Simulation summary

Ti2CoPt2CuZn2 (space group P-4m2) was studied in r2SCAN meta-GGA, where its states at Fermi level with spin-orbit coupling equals 0.49 per eV per atom and its cohesive energy with spin-orbit coupling equals 4.47 eV/atom.

PtCu₉Au₂ (space group P4/mmm) was studied in r2SCAN meta-GGA, where its states at Fermi level with spin-orbit coupling equals 0.22 per eV per atom.